Task: estimate the hybrid DFT (HSE06) result for a (1 1 0)-oriented surface of GeSi<sub>3</sub>Ti<sub>2</sub> in Pmm2, No. 25 (film 6.7 angstroms in thickness).
Answer: near-Fermi-level density of states (DOS, window half-width ≈ 0.2 eV) 0.397 states/eV per atom

Q: What does TASK give for BiC<sub>2</sub>Sc<sub>4</sub>Zn in P-6m2, No. 187?
A: The near-Fermi-level density of states (DOS, window half-width ≈ 0.2 eV) is 0.465 states/eV per atom.

Task: estimate the hybrid DFT (HSE06) result for the (001) surface of EuNiSi2 in Cmcm (4.0 Å film) (remark: not the ground state).
Answer: near-Fermi-level density of states (DOS, window half-width ≈ 0.2 eV) 0.377 states/eV per atom, degree of spin polarisation around E<sub>F</sub> -6.62 % and largest single-site spin moment (m<sub>max</sub>) 6.973 μB

Q: What does DFT (PBEsol) give for a (10-10)-oriented surface of Ni<sub>3</sub>Pt in R-3m, No. 166 (film 4.5 angstroms in thickness)?
A: The near-Fermi-level density of states (DOS, window half-width ≈ 0.2 eV) is 1.859 states/eV per atom, the degree of spin polarisation around E<sub>F</sub> is -71.90 % and the largest single-site spin moment (m<sub>max</sub>) is 0.867 μB.

Task: estimate the DFT (r2SCAN) result for rhombohedral Sc4Pd2AgIn(10-10) in R-3m, No. 166 (4.1 Å film).
Answer: near-Fermi-level density of states (DOS, window half-width ≈ 0.2 eV) 1.086 states/eV per atom

Q: What does hybrid DFT (HSE06) give for the (10-11) surface of ZrTa2Ir2Ga2 in R-3m (7.4 Å film)?
A: The near-Fermi-level density of states (DOS, window half-width ≈ 0.2 eV) is 0.440 states/eV per atom.

Q: What does DFT (PBEsol) give for Al<sub>2</sub>PZr<sub>6</sub> in P-62m, No. 189?
A: The near-Fermi-level density of states (DOS, window half-width ≈ 0.2 eV) is 1.043 states/eV per atom, the G<sub>VRH</sub> is 57.69 GPa, the VRH-averaged elastic modulus E is 149.1 GPa, the second-order elastic constant C<sub>11</sub> is 199.7 GPa, the second-order elastic constant C<sub>12</sub> is 75.03 GPa and the second-order elastic constant C<sub>13</sub> is 88.52 GPa.

Task: estimate the DFT (r2SCAN) result for a (0 0 1)-oriented surface of GePt<sub>8</sub> in I4/mmm, No. 139 (film 4.0 angstroms in thickness) (remark: doubtful).
Answer: near-Fermi-level density of states (DOS, window half-width ≈ 0.2 eV) 1.260 states/eV per atom

Task: estimate the DFT (PBEsol) result for Mg3Y4Bi in R-3m.
Answer: near-Fermi-level density of states (DOS, window half-width ≈ 0.2 eV) 0.774 states/eV per atom

Q: What does DFT (PBEsol) give for the (111) surface of Te in Pm-3m (9.1 Å film) (remark: doubtful)?
A: The near-Fermi-level density of states (DOS, window half-width ≈ 0.2 eV) is 0.704 states/eV per atom.

Task: estimate the r2SCAN-L result for Cu<sub>2</sub>Nb in I4/mmm, No. 139.
Answer: near-Fermi-level density of states (DOS, window half-width ≈ 0.2 eV) 0.737 states/eV per atom and average v<sub>F</sub> 5.538 10⁵ m/s

Q: What does hybrid DFT (HSE06) give for a (0001)-oriented surface of Fe<sub>2</sub>Ni<sub>7</sub> in P-31m, No. 162 (film 6.0 angstroms in thickness) (remark: doubtful: the cells may be in different spin or electronic states, so their differences needn't come from the stated change)?
A: The near-Fermi-level density of states (DOS, window half-width ≈ 0.2 eV) is 0.327 states/eV per atom and the degree of spin polarisation around E<sub>F</sub> is -19.82 %.

Task: estimate the HISS result for a (11-20) film of GdB2 (about 8 Å thick, with Hf for the outermost Gd).
Answer: near-Fermi-level density of states (DOS, window half-width ≈ 0.2 eV) 0.380 states/eV per atom, degree of spin polarisation around E<sub>F</sub> -7.36 % and largest single-site spin moment (m<sub>max</sub>) 7.102 μB

Q: What does DFT (PBEsol) give for a (110) thin film of CuLaRhY (thickness ~10 Å, Sc replacing the outermost La atoms) (remark: doubtful)?
A: The near-Fermi-level density of states (DOS, window half-width ≈ 0.2 eV) is 0.974 states/eV per atom.

Q: What does DFT (r2SCAN) give for the (110) surface of LaZn4 in Cmcm (10.6 Å film)?
A: The near-Fermi-level density of states (DOS, window half-width ≈ 0.2 eV) is 0.609 states/eV per atom.

Task: estimate the HISS result for a (1 0 0)-oriented surface of Au<sub>6</sub>NiPd in I4/mmm, No. 139 (film 10.1 angstroms in thickness) (remark: doubtful).
Answer: near-Fermi-level density of states (DOS, window half-width ≈ 0.2 eV) 0.198 states/eV per atom

Task: estimate the hybrid DFT (HSE06) result for a (0 0 1)-oriented surface of CoGeZr<sub>2</sub> in P2<sub>1</sub>/m, No. 11 (film 20.6 angstroms in thickness).
Answer: near-Fermi-level density of states (DOS, window half-width ≈ 0.2 eV) 0.620 states/eV per atom

Task: estimate the r2SCAN+SOC result for a (10-10)-oriented surface of CN<sub>2</sub>Zr<sub>6</sub> in P-31m, No. 162 (film 4.9 angstroms in thickness).
Answer: near-Fermi-level density of states (DOS, window half-width ≈ 0.2 eV) 0.820 states/eV per atom

Task: estimate the BEEF-vdW result for a (1 1 0)-oriented surface of CuNbRu in I4mm, No. 107 (film 11.4 angstroms in thickness).
Answer: near-Fermi-level density of states (DOS, window half-width ≈ 0.2 eV) 0.646 states/eV per atom

Q: What does optPBE-vdW give for a two-dimensional crystal of Hf<sub>2</sub>Te<sub>6</sub>Ti in C2/m, No. 12 (number of layers: 1)?
A: The near-Fermi-level density of states (DOS, window half-width ≈ 0.2 eV) is 0.344 states/eV per atom.

Q: What does HSE12s give for TaNb3Ru4 in P4/mmm?
A: The near-Fermi-level density of states (DOS, window half-width ≈ 0.2 eV) is 0.730 states/eV per atom.

Task: estimate the DFT (r2SCAN) result for a (1 1 0)-oriented surface of Al<sub>5</sub>Co<sub>2</sub>CuRu<sub>2</sub> in P4/mmm, No. 123 (film 6.3 angstroms in thickness).
Answer: near-Fermi-level density of states (DOS, window half-width ≈ 0.2 eV) 0.574 states/eV per atom

Q: What does vdW-DF2 give for the (100) surface of La4Cu2O in I4/mmm (12.3 Å film)?
A: The near-Fermi-level density of states (DOS, window half-width ≈ 0.2 eV) is 1.113 states/eV per atom.

Task: estimate the HSE03+SOC result for the (001) surface of BaCa2Sn in Cmcm (18.0 Å film).
Answer: near-Fermi-level density of states (DOS, window half-width ≈ 0.2 eV) 0.713 states/eV per atom

Q: What does DFT (r2SCAN) give for the (0001) surface of EuCd2Sb2 in P-3m1 (22.3 Å film) (remark: doubtful)?
A: The near-Fermi-level density of states (DOS, window half-width ≈ 0.2 eV) is 0.464 states/eV per atom.

Task: estimate the hybrid DFT (HSE06) result for a (110) thin film of CaPd<sub>5</sub>Sc<sub>4</sub> (around 9 Å in thickness, indices relative to the ordered structure's axes, outermost Ca exchanged for Ba).
Answer: near-Fermi-level density of states (DOS, window half-width ≈ 0.2 eV) 0.515 states/eV per atom

Q: What does r2SCAN+rVV10+SOC give for a two-dimensional crystal of Nb<sub>2</sub>S<sub>6</sub>W in C2/m, No. 12 (number of layers: 1) (remark: doubtful)?
A: The near-Fermi-level density of states (DOS, window half-width ≈ 0.2 eV) is 0.331 states/eV per atom.

Q: What does DFT (PBEsol) give for N<sub>2</sub>OSnTi<sub>4</sub> in P-6m2, No. 187?
A: The near-Fermi-level density of states (DOS, window half-width ≈ 0.2 eV) is 0.523 states/eV per atom, the G<sub>VRH</sub> is 104.7 GPa, the VRH-averaged elastic modulus E is 265.9 GPa, the second-order elastic constant C<sub>11</sub> is 335.6 GPa, the second-order elastic constant C<sub>12</sub> is 126.8 GPa and the second-order elastic constant C<sub>13</sub> is 116.9 GPa.

Task: estimate the DFT (r2SCAN) result for the (110) surface of TaRhCoZn in F-43m (6.4 Å film).
Answer: near-Fermi-level density of states (DOS, window half-width ≈ 0.2 eV) 0.607 states/eV per atom, degree of spin polarisation around E<sub>F</sub> -2.28 % and largest single-site spin moment (m<sub>max</sub>) 1.236 μB

Q: What does hybrid DFT (HSE06) give for a (11-20)-oriented surface of BaCu in R-3m, No. 166 (film 8.7 angstroms in thickness)?
A: The near-Fermi-level density of states (DOS, window half-width ≈ 0.2 eV) is 0.545 states/eV per atom.

Q: What does DFT (r2SCAN) give for the (010) surface of CaPtSi in P21/c (11.5 Å film)?
A: The near-Fermi-level density of states (DOS, window half-width ≈ 0.2 eV) is 0.345 states/eV per atom.

Task: estimate the optPBE-vdW result for trigonal U2PN2(10-11) in P-3m1, No. 164 (11.6 Å film) (remark: doubtful: the average over energy may be far from the value at the Fermi level itself, and can even change the other way).
Answer: near-Fermi-level density of states (DOS, window half-width ≈ 0.2 eV) 1.648 states/eV per atom